Relaxed structures from a DFT study of an ordered alloy with V on 1 of 8 Ti sites in TiN (Fm-3m); neutral Ti7VN8 cell of symmetry Fm-3m, in tension along [100]

They can include metastable forms, forms that only their symmetry keeps from distorting, and reference structures, such as a clean host or a free molecule. Many lattices were held, and may come from another functional.

The crystal with its guest (Ti7VN8, net moment 1.2 μB), relaxed in r2SCAN with the lattice free:
{"group": "Fm-3m", "cell": {"a": 8.45}, "sites": [["N", "8c", 0.25, 0.25, 0.25], ["N", "24e", 0, 0, 0.251], ["Ti", "4b", 0, 0, 0.5], ["Ti", "24d", 0, 0.25, 0.25], ["V", "4a", 0, 0, 0]]}

The crystal with its guest (Ti7VN8, net moment 1.2 μB), relaxed in r2SCAN with its tensile strain held at 1% and its other strains free:
{"group": "I4/mmm", "cell": {"a": 5.965, "c": 8.535}, "sites": [["N", "4d", 0, 0.5, 0.25], ["N", "4e", 0, 0, 0.2511], ["N", "8h", 0.2489, 0.2489, 0.5], ["Ti", "2b", 0, 0, 0.5], ["Ti", "4c", 0, 0.5, 0], ["Ti", "8f", 0.25, 0.25, 0.25], ["V", "2a", 0, 0, 0]]}

The crystal with its guest (Ti7VN8, net moment 1.2 μB), relaxed in r2SCAN with its tensile strain held at 2.5% and its other strains free:
{"group": "I4/mmm", "cell": {"a": 5.95, "c": 8.661}, "sites": [["N", "4d", 0, 0.5, 0.25], ["N", "4e", 0, 0, 0.2512], ["N", "8h", 0.2489, 0.2489, 0.5], ["Ti", "2b", 0, 0, 0.5], ["Ti", "4c", 0, 0.5, 0], ["Ti", "8f", 0.25, 0.25, 0.25], ["V", "2a", 0, 0, 0]]}

The crystal with its guest (Ti7VN8, net moment 1.2 μB), relaxed in r2SCAN with its tensile strain held at 5% and its other strains free:
{"group": "I4/mmm", "cell": {"a": 5.929, "c": 8.873}, "sites": [["N", "4d", 0, 0.5, 0.25], ["N", "4e", 0, 0, 0.2514], ["N", "8h", 0.2488, 0.2488, 0.5], ["Ti", "2b", 0, 0, 0.5], ["Ti", "4c", 0, 0.5, 0], ["Ti", "8f", 0.25, 0.25, 0.25], ["V", "2a", 0, 0, 0]]}

The crystal with its guest (Ti7VN8, net moment 1.2 μB), relaxed in r2SCAN with its tensile strain held at 7.5% and its other strains free:
{"group": "I4/mmm", "cell": {"a": 5.909, "c": 9.084}, "sites": [["N", "4d", 0, 0.5, 0.25], ["N", "4e", 0, 0, 0.2516], ["N", "8h", 0.2488, 0.2488, 0.5], ["Ti", "2b", 0, 0, 0.5], ["Ti", "4c", 0, 0.5, 0], ["Ti", "8f", 0.25, 0.25, 0.25], ["V", "2a", 0, 0, 0]]}

The crystal with its guest (Ti7VN8, net moment 1.3 μB), relaxed in r2SCAN with its tensile strain held at 10% and its other strains free:
{"group": "I4/mmm", "cell": {"a": 5.889, "c": 9.295}, "sites": [["N", "4d", 0, 0.5, 0.25], ["N", "4e", 0, 0, 0.2519], ["N", "8h", 0.2488, 0.2488, 0.5], ["Ti", "2b", 0, 0, 0.5], ["Ti", "4c", 0, 0.5, 0], ["Ti", "8f", 0.25, 0.25, 0.25], ["V", "2a", 0, 0, 0]]}

The crystal with its guest (Ti7VN8, net moment 1.3 μB), relaxed in r2SCAN with its tensile strain held at 12.5% and its other strains free:
{"group": "I4/mmm", "cell": {"a": 5.87, "c": 9.506}, "sites": [["N", "4d", 0, 0.5, 0.25], ["N", "4e", 0, 0, 0.2523], ["N", "8h", 0.249, 0.249, 0.5], ["Ti", "2b", 0, 0, 0.5], ["Ti", "4c", 0, 0.5, 0], ["Ti", "8f", 0.25, 0.25, 0.25], ["V", "2a", 0, 0, 0]]}

The crystal with its guest (Ti7VN8, net moment 1.5 μB), relaxed in r2SCAN with its tensile strain held at 17.5% and its other strains free:
{"group": "I4/mmm", "cell": {"a": 5.832, "c": 9.929}, "sites": [["N", "4d", 0, 0.5, 0.25], ["N", "4e", 0, 0, 0.2534], ["N", "8h", 0.2492, 0.2492, 0.5], ["Ti", "2b", 0, 0, 0.5], ["Ti", "4c", 0, 0.5, 0], ["Ti", "8f", 0.25, 0.25, 0.25], ["V", "2a", 0, 0, 0]]}

The crystal with its guest (Ti7VN8, net moment 1.6 μB), relaxed in r2SCAN with its tensile strain held at 20% and its other strains free:
{"group": "I4/mmm", "cell": {"a": 5.814, "c": 10.14}, "sites": [["N", "4d", 0, 0.5, 0.25], ["N", "4e", 0, 0, 0.2542], ["N", "8h", 0.2492, 0.2492, 0.5], ["Ti", "2b", 0, 0, 0.5], ["Ti", "4c", 0, 0.5, 0], ["Ti", "8f", 0.25, 0.25, 0.25], ["V", "2a", 0, 0, 0]]}

The crystal with its guest (Ti7VN8, net moment 1.4 μB), relaxed in r2SCAN with its tensile strain held at 15% and its other strains free:
{"group": "I4/mmm", "cell": {"a": 5.85, "c": 9.718}, "sites": [["N", "4d", 0, 0.5, 0.25], ["N", "4e", 0, 0, 0.2527], ["N", "8h", 0.249, 0.249, 0.5], ["Ti", "2b", 0, 0, 0.5], ["Ti", "4c", 0, 0.5, 0], ["Ti", "8f", 0.25, 0.25, 0.25], ["V", "2a", 0, 0, 0]]}

The crystal with its guest (Ti7VN8, net moment 0.2 μB), relaxed in PBEsol with the lattice free:
{"group": "Fm-3m", "cell": {"a": 8.375}, "sites": [["N", "8c", 0.25, 0.25, 0.25], ["N", "24e", 0, 0, 0.2494], ["Ti", "4b", 0, 0, 0.5], ["Ti", "24d", 0, 0.25, 0.25], ["V", "4a", 0, 0, 0]]}

The crystal with its guest (Ti7VN8, net moment 0.3 μB), relaxed in PBEsol with its tensile strain held at 1% and its other strains free:
{"group": "I4/mmm", "cell": {"a": 5.912, "c": 8.459}, "sites": [["N", "4d", 0, 0.5, 0.25], ["N", "4e", 0, 0, 0.2495], ["N", "8h", 0.2494, 0.2494, 0], ["Ti", "2b", 0, 0, 0.5], ["Ti", "4c", 0, 0.5, 0], ["Ti", "8f", 0.25, 0.25, 0.25], ["V", "2a", 0, 0, 0]]}

The crystal with its guest (Ti7VN8, net moment 0.4 μB), relaxed in PBEsol with its tensile strain held at 2.5% and its other strains free:
{"group": "I4/mmm", "cell": {"a": 5.899, "c": 8.584}, "sites": [["N", "4d", 0, 0.5, 0.25], ["N", "4e", 0, 0, 0.2497], ["N", "8h", 0.2494, 0.2494, 0], ["Ti", "2b", 0, 0, 0.5], ["Ti", "4c", 0, 0.5, 0], ["Ti", "8f", 0.25, 0.25, 0.25], ["V", "2a", 0, 0, 0]]}

The crystal with its guest (Ti7VN8, net moment 0.5 μB), relaxed in PBEsol with its tensile strain held at 5% and its other strains free:
{"group": "I4/mmm", "cell": {"a": 5.879, "c": 8.794}, "sites": [["N", "4d", 0, 0.5, 0.25], ["N", "4e", 0, 0, 0.25], ["N", "8h", 0.2494, 0.2494, 0], ["Ti", "2b", 0, 0, 0.5], ["Ti", "4c", 0, 0.5, 0], ["Ti", "8f", 0.25, 0.25, 0.25], ["V", "2a", 0, 0, 0]]}

The crystal with its guest (Ti7VN8, net moment 0.6 μB), relaxed in PBEsol with its tensile strain held at 7.5% and its other strains free:
{"group": "I4/mmm", "cell": {"a": 5.86, "c": 9.003}, "sites": [["N", "4d", 0, 0.5, 0.25], ["N", "4e", 0, 0, 0.2503], ["N", "8h", 0.2493, 0.2493, 0], ["Ti", "2b", 0, 0, 0.5], ["Ti", "4c", 0, 0.5, 0], ["Ti", "8f", 0.25, 0.25, 0.25], ["V", "2a", 0, 0, 0]]}

The crystal with its guest (Ti7VN8, net moment 0.7 μB), relaxed in PBEsol with its tensile strain held at 10% and its other strains free:
{"group": "I4/mmm", "cell": {"a": 5.842, "c": 9.212}, "sites": [["N", "4d", 0, 0.5, 0.25], ["N", "4e", 0, 0, 0.2506], ["N", "8h", 0.2493, 0.2493, 0], ["Ti", "2b", 0, 0, 0.5], ["Ti", "4c", 0, 0.5, 0], ["Ti", "8f", 0.25, 0.25, 0.25], ["V", "2a", 0, 0, 0]]}

The crystal with its guest (Ti7VN8, net moment 0.7 μB), relaxed in PBEsol with its tensile strain held at 12.5% and its other strains free:
{"group": "I4/mmm", "cell": {"a": 5.822, "c": 9.422}, "sites": [["N", "4d", 0, 0.5, 0.25], ["N", "4e", 0, 0, 0.251], ["N", "8h", 0.2491, 0.2491, 0], ["Ti", "2b", 0, 0, 0.5], ["Ti", "4c", 0, 0.5, 0], ["Ti", "8f", 0.25, 0.25, 0.25], ["V", "2a", 0, 0, 0]]}

The crystal with its guest (Ti7VN8, net moment 0.7 μB), relaxed in PBEsol with its tensile strain held at 17.5% and its other strains free:
{"group": "I4/mmm", "cell": {"a": 5.784, "c": 9.841}, "sites": [["N", "4d", 0, 0.5, 0.25], ["N", "4e", 0, 0, 0.2534], ["N", "8h", 0.2486, 0.2486, 0], ["Ti", "2b", 0, 0, 0.5], ["Ti", "4c", 0, 0.5, 0], ["Ti", "8f", 0.25, 0.25, 0.25], ["V", "2a", 0, 0, 0]]}

The crystal with its guest (Ti7VN8, net moment 0.7 μB), relaxed in PBEsol with its tensile strain held at 15% and its other strains free:
{"group": "I4/mmm", "cell": {"a": 5.803, "c": 9.631}, "sites": [["N", "4d", 0, 0.5, 0.25], ["N", "4e", 0, 0, 0.2526], ["N", "8h", 0.2488, 0.2488, 0], ["Ti", "2b", 0, 0, 0.5], ["Ti", "4c", 0, 0.5, 0], ["Ti", "8f", 0.25, 0.25, 0.25], ["V", "2a", 0, 0, 0]]}

The crystal with its guest (Ti7VN8, net moment 1 μB), relaxed in RPBE with the lattice free:
{"group": "Fm-3m", "cell": {"a": 8.521}, "sites": [["N", "8c", 0.25, 0.25, 0.25], ["N", "24e", 0, 0, 0.2502], ["Ti", "4b", 0, 0, 0.5], ["Ti", "24d", 0, 0.25, 0.25], ["V", "4a", 0, 0, 0]]}

The crystal with its guest (Ti7VN8, net moment 1 μB), relaxed in RPBE with its tensile strain held at 1% and its other strains free:
{"group": "I4/mmm", "cell": {"a": 6.015, "c": 8.607}, "sites": [["N", "4d", 0, 0.5, 0.25], ["N", "4e", 0, 0, 0.2503], ["N", "8h", 0.2498, 0.2498, 0.5], ["Ti", "2b", 0, 0, 0.5], ["Ti", "4c", 0, 0.5, 0], ["Ti", "8f", 0.25, 0.25, 0.25], ["V", "2a", 0, 0, 0]]}

The crystal with its guest (Ti7VN8, net moment 1 μB), relaxed in RPBE with its tensile strain held at 2.5% and its other strains free:
{"group": "I4/mmm", "cell": {"a": 5.999, "c": 8.734}, "sites": [["N", "4d", 0, 0.5, 0.25], ["N", "4e", 0, 0, 0.2504], ["N", "8h", 0.2498, 0.2498, 0.5], ["Ti", "2b", 0, 0, 0.5], ["Ti", "4c", 0, 0.5, 0], ["Ti", "8f", 0.25, 0.25, 0.25], ["V", "2a", 0, 0, 0]]}

The crystal with its guest (Ti7VN8, net moment 1 μB), relaxed in RPBE with its tensile strain held at 5% and its other strains free:
{"group": "I4/mmm", "cell": {"a": 5.976, "c": 8.948}, "sites": [["N", "4d", 0, 0.5, 0.25], ["N", "4e", 0, 0, 0.2507], ["N", "8h", 0.2499, 0.2499, 0.5], ["Ti", "2b", 0, 0, 0.5], ["Ti", "4c", 0, 0.5, 0], ["Ti", "8f", 0.25, 0.25, 0.25], ["V", "2a", 0, 0, 0]]}

The crystal with its guest (Ti7VN8, net moment 1 μB), relaxed in RPBE with its tensile strain held at 7.5% and its other strains free:
{"group": "I4/mmm", "cell": {"a": 5.957, "c": 9.161}, "sites": [["N", "4d", 0, 0.5, 0.25], ["N", "4e", 0, 0, 0.2509], ["N", "8h", 0.2499, 0.2499, 0.5], ["Ti", "2b", 0, 0, 0.5], ["Ti", "4c", 0, 0.5, 0], ["Ti", "8f", 0.25, 0.25, 0.25], ["V", "2a", 0, 0, 0]]}

The crystal with its guest (Ti7VN8, net moment 1.1 μB), relaxed in RPBE with its tensile strain held at 10% and its other strains free:
{"group": "I4/mmm", "cell": {"a": 5.936, "c": 9.374}, "sites": [["N", "4d", 0, 0.5, 0.25], ["N", "4e", 0, 0, 0.2511], ["N", "8h", 0.25, 0.25, 0], ["Ti", "2b", 0, 0, 0.5], ["Ti", "4c", 0, 0.5, 0], ["Ti", "8f", 0.25, 0.25, 0.25], ["V", "2a", 0, 0, 0]]}

The crystal with its guest (Ti7VN8, net moment 1.1 μB), relaxed in RPBE with its tensile strain held at 12.5% and its other strains free:
{"group": "I4/mmm", "cell": {"a": 5.914, "c": 9.587}, "sites": [["N", "4d", 0, 0.5, 0.25], ["N", "4e", 0, 0, 0.2516], ["N", "8h", 0.2498, 0.2498, 0], ["Ti", "2b", 0, 0, 0.5], ["Ti", "4c", 0, 0.5, 0], ["Ti", "8f", 0.25, 0.25, 0.25], ["V", "2a", 0, 0, 0]]}

The crystal with its guest (Ti7VN8, net moment 1.2 μB), relaxed in RPBE with its tensile strain held at 15% and its other strains free:
{"group": "I4/mmm", "cell": {"a": 5.894, "c": 9.8}, "sites": [["N", "4d", 0, 0.5, 0.25], ["N", "4e", 0, 0, 0.2525], ["N", "8h", 0.2497, 0.2497, 0], ["Ti", "2b", 0, 0, 0.5], ["Ti", "4c", 0, 0.5, 0], ["Ti", "8f", 0.25, 0.25, 0.25], ["V", "2a", 0, 0, 0]]}

The crystal with its guest (Ti7VN8, net moment 1.3 μB), relaxed in RPBE with its tensile strain held at 17.5% and its other strains free:
{"group": "I4/mmm", "cell": {"a": 5.874, "c": 10.013}, "sites": [["N", "4d", 0, 0.5, 0.25], ["N", "4e", 0, 0, 0.254], ["N", "8h", 0.2496, 0.2496, 0], ["Ti", "2b", 0, 0, 0.5], ["Ti", "4c", 0, 0.5, 0], ["Ti", "8f", 0.25, 0.25, 0.25], ["V", "2a", 0, 0, 0]]}

The crystal with its guest (Ti7VN8, net moment 1.2 μB), relaxed in RPBE with its tensile strain held at 13.6% and its other strains free:
{"group": "I4/mmm", "cell": {"a": 5.905, "c": 9.68}, "sites": [["N", "4d", 0, 0.5, 0.25], ["N", "4e", 0, 0, 0.2522], ["N", "8h", 0.2498, 0.2498, 0], ["Ti", "2b", 0, 0, 0.5], ["Ti", "4c", 0, 0.5, 0], ["Ti", "8f", 0.25, 0.25, 0.25], ["V", "2a", 0, 0, 0]]}
